We ran PBE on Fe3Co2Ni (Cmmm) and found that its cell length a is 3.892 Å, its b lattice parameter is 11.68 Å, its cell parameter along the c axis is 3.029 Å, its D_calc is 8.301 g/cm³, its ⟨d_NN⟩ is 2.455 Å and its separation of the closest pair of atoms is 2.445 Å. We ran PBEsol on the point defect Si_In in HgIn (R-3m) (6.25% Si-doped, under +2.4% (0001) epitaxial strain) and found that its cell length a is 3.683 Å, its cell parameter along the c axis is 12.68 Å, its mean distance between the dopant and its 6 nearest neighbours is 2.822 Å and its volume change per atom is -1.128 %. We ran PBE on the point defect C_N (next to 3 Sn and 1 Zr) in Zr3Sn3N8 (R-3m) (site fraction 1/16) and found that its cell length a is 6.466 Å, its cell parameter along the c axis is 16.11 Å, its mean distance between the dopant and its 4 nearest neighbours is 2.232 Å and its volume change per atom is 0.916 %. We ran r2SCAN on the point defect Te_As in zinc-blende boron arsenide (x_Te = 6.25%) and found that its cell length a is 4.817 Å, its mean distance between the dopant and its 4 nearest neighbours is 2.237 Å and its volume change per atom is 1.904 %. When Cu2ZnPbS4 (I-4) is calculated with PBE, the cell length a is 5.545 Å, the cell parameter along the c axis is 11.09 Å, the D_calc is 5.141 g/cm³, the ⟨d_NN⟩ is 2.357 Å and the separation of the closest pair of atoms is 2.304 Å. We ran PBE on antifluorite Na2Se (Fm-3m) and found that its cell length a is 6.837 Å, its D_calc is 2.596 g/cm³, its ⟨d_NN⟩ is 2.961 Å and its separation of the closest pair of atoms is 2.961 Å. When it is measured, a = 6.823 Å (antifluorite) and the density is 2.62 g/cm³ (298 K). When ordered Sn0.2Ge0.8 (I-4m2) is calculated with PBE, the cell length a is 4.208 Å and the cell parameter along the c axis is 29.77 Å. When AlAsN2O (Cc) is calculated with PBEsol, the cell length a is 9.366 Å, the b lattice parameter is 5.799 Å and the cell parameter along the c axis is 5.062 Å.